Calculated properties

Q: What does r2SCAN ΔSCF on HSE06 geometries give for an O atom (bonded to 1 H at 0.97 Å and 2 In at 2.10 to 2.15 Å; bonded to the added H; 1.1 Å into the amorphous In3GaZn2O8 from the interface) at an O vacancy with added 2 H (charge +4; 2.3 Å into the amorphous In3GaZn2O8 from the interface) in a stack of amorphous In3GaZn2O8 with an amorphous Al2O3 overlayer (remark: atoms' shifts narrowly missed their lab check; one small model of the interface; includes a wider rearrangement of the stack; an unsure alignment; the passivant doesn't stay bonded at the defect; the defect has rebonded away from its first site)?
A: The O 1s CLS vs. mean BE inside defect-free a-In3GaZn2O8 is 2.46 eV.

Task: estimate the r2SCAN ΔSCF on r2SCAN+rVV10 geometries result for an O atom (bonded to C and Al; accepting an H bond from O; one of 2 alike) of intact adsorbed Al(OEt)3 on α-cristobalite SiO2(101) with 4.9 single silanols per nm² (coverage 0.61 per nm²) (remark: not checked against measurements).
Answer: core-level O 1s binding-energy shift (relative to O bonded to C and Al in gaseous Al(OEt)3) -0.43 eV, initial-state part of the O 1s shift (relative to O bonded to C and Al in gaseous Al(OEt)3) 0.28 eV and final-state (screening) part of the O 1s shift (relative to O bonded to C and Al in gaseous Al(OEt)3) -0.71 eV

Q: What does r2SCAN ΔSCF give for the Zr_La–N_O complex in hexagonal La2O3 (P-3m1, No. 164) (charge 0, on the O site with 4 La at 2.37 to 2.45 Å, atom: O with 1 Zr at 2.05 Å and 3 La at 2.46 to 2.61 Å, 2.0 Å from the defect) (remark: such values missed their lab check)?
A: The oxygen 1s core-electron binding energy minus its value at the same site in the defect-free lattice is 0.44 eV, the O 1s core-level shift with respect to the site-averaged pristine bulk value is 0.57 eV, the initial-state contribution to the O 1s core-level shift relative to the same site in the perfect crystal is 0.44 eV and the final-state relaxation contribution to the O 1s BE shift from the perfect-lattice value at the same site is 0.00 eV.

Task: estimate the HSE06 ΔSCF on r2SCAN+rVV10 geometries result for an O atom (in AlHO; bonded to H and Al) of the adsorbed product of the step (O)2AlMe* + H2O → (O)2Al(OH)* + CH4 (earlier: AlMe3 monomer binds at O-H and loses Me as CH4, then the grafted group loses Me as CH4 to another O-H) on surface-hydroxylated (0001) α-Al2O3 (areal density of bridging OH = 15.3 nm⁻²) (coverage 0.73 per nm²) (remark: its lab check passed, but had no case like this; the product may have lower forms).
Answer: O 1s CLS relative to the substrate component 1.55 eV

Q: What does r2SCAN ΔSCF on HSE06 geometries give for an O atom (bonded to 1 Si at 1.61 Å and 1 Zr at 2.05 Å with an angle of 95°; 2.1 Å from the defect's centre; 2.4 Å into the amorphous SiO2 from the SiO2/ZrO2 interface nearest the channel's upper face) at interstitial H (charge -1; 2.8 Å into the amorphous SiO2 from the Si/SiO2 interface at the channel's upper face) in a stack of ZrO2/SiO2/Si(001) (remark: atoms' shifts narrowly missed their lab check; one small model of the interface; atoms move off their sites)?
A: The O 1s chemical shift relative to the same atom in the absence of the defect is -2.27 eV.

Task: estimate the LAK ΔSCF on r2SCAN geometries result for an O atom (neighbours Ga at 2.01 Å (which has 4 O), Zn at 2.07 Å (4 O), In at 2.18 Å (4 O), In at 2.25 Å (6 O); 1.93 Å from the defect) at an O vacancy with one H 4.2 Å away (charge -1; as H on metal; the missing O was bonded to 2 In and 2 Ga; the metals nearest to the vacant site are In at 1.6 Å, Zn at 1.8 Å, Ga at 1.9 Å, Ga at 3.1 Å and Ga at 3.6 Å) in amorphous 2:3:1 indium-gallium-zinc oxide (remark: not checked against measurements; a learned potential made the glass; it may ionize in a larger cell; metals trap two of the electrons, and in HSE06 such forms are almost never as stable as charge +1; without the cell's charged background, about 0.2 eV higher per unit of positive charge).
Answer: O 1s core-level shift (CLS) from the mean O binding energy in the pristine film -1.15 eV

Q: What does PBEsol ΔSCF on r2SCAN+rVV10 geometries give for an O atom (bonded to Mo) of intact adsorbed MoO2Cl2 on clean bixbyite In2O3(111) surface (coverage 0.56 per nm²) (remark: not checked against measurements; at best metastable, as a reacted form is lower; less sure, as electrons probably drifted into a level that the hole pulls down)?
A: The O 1s binding energy minus that of O bonded to Mo in gaseous MoO2Cl2 is -1.89 eV.

Q: What does PBEsol ΔSCF on HSE06 geometries give for an O atom (bonded to 2 Si at 1.61 to 1.64 Å with an angle of 132°; 4.2 Å from the defect's centre; 0.8 Å into the amorphous SiO2 from the Si0.75Ge0.25/SiO2 interface at the channel's upper face) at a Si vacancy with added 2 H (charge -1; spin moment 1 μB; 2.5 Å into the Si0.75Ge0.25 from the Si0.75Ge0.25/SiO2 interface at the channel's upper face) in a stack of HfO2/SiO2/Si0.75Ge0.25(001) (channel strained to Si) (remark: atoms' shifts narrowly missed their lab check; one small model of the interface; the alloy is an ordered stand-in; the mean of any spin-split line)?
A: The ΔBE of O 1s (reference: mean line inside the a-SiO2 on top of the channel, defect absent) is -0.70 eV.

Q: What does PBEsol ΔSCF on r2SCAN geometries give for an O atom (bonded to 2 Hf at 2.01 to 2.02 Å and 1 Ti at 2.11 Å; 2.9 Å from the defect's centre; 2.1 Å into the monoclinic HfO2(001) from the electrode's outer plane) at interstitial B (0.6 Å outside the electrode's outer plane) in a stack of monoclinic HfO2(001) between Ti3AlC(001) electrodes (remark: atoms' shifts narrowly missed their lab check; one small model of the interface; the stack's own moments are left out; the shift's zero is unsure by a few tenths of an eV)?
A: The ΔE_B(O 1s) with respect to the mean E_B 3 to 5.5 Å from the metal in monoclinic HfO2(001) without the defect is -0.96 eV, the initial-state contribution to the O 1s core-level shift relative to the average line 3 to 5.5 Å from the metal in defect-free monoclinic HfO2(001) is -0.56 eV and the final-state relaxation contribution to the O 1s binding energy shift relative to the average for atoms 3 to 5.5 Å from the metal in pristine monoclinic HfO2(001) is -0.40 eV.

Q: What does HSE06 ΔSCF on r2SCAN geometries give for the O atom (of those within 4 Å) whose 1s level changes most at an O vacancy holding one H (charge +1) in amorphous 2:1:2 indium-gallium-zinc oxide (remark: not checked against measurements; a learned potential made the glass; without the cell's charged background, about 0.2 eV higher per unit of positive charge; some sites include a lasting rearrangement of the glass)?
A: The average O 1s binding energy shift of 21 sites with respect to the O average in the defect-free film is 0.11 eV, the O 1s core-level binding energy shift relative to the O average in the defect-free film (minimum over 21 sites) is -0.49 eV and the O 1s chemical shift with respect to the average O 1s binding energy in the defect-free film, highest of 21 sites is 0.90 eV.

Q: What does HSE06 ΔSCF give for an O atom (bonded to 2 Ga at 1.96 to 1.99 Å, 1 In at 2.07 Å and 1 Zn at 2.15 Å; 4.0 Å from the defect's centre; 2.6 Å into the amorphous InGa3Zn2O8 from the interface) at an O vacancy with 2 N in place of 2 O beside it (charge 0; 0.2 Å into the amorphous InGa3Zn2O8 from the interface) in a stack of amorphous InGa3Zn2O8 with an amorphous HfO2 overlayer (remark: atoms' shifts narrowly missed their lab check; one small model of the interface; includes a wider rearrangement of the stack; atoms move off their sites)?
A: The O 1s CLS vs. mean BE inside defect-free a-InGa3Zn2O8 is 0.07 eV.

Q: What does r2SCAN ΔSCF give for an O atom (neighbours Zn at 1.92 Å (which has 4 O), Zn at 1.94 Å (4 O), Zn at 1.98 Å (4 O); 2.41 Å from the defect) at interstitial H (charge -1; as H on metal; nearest metals Zn at 1.7 Å, Zn at 1.7 Å, Zn at 2.2 Å, Zn at 2.8 Å and Zn at 3.4 Å) in amorphous gallium-zinc oxide (1:5 Ga:Zn) (remark: not checked against measurements; a learned potential made the glass; usually not the lowest form at this charge; without the cell's charged background, about 0.2 eV higher per unit of positive charge)?
A: The O 1s core-level shift (CLS) from the mean O binding energy in the pristine film is -1.02 eV.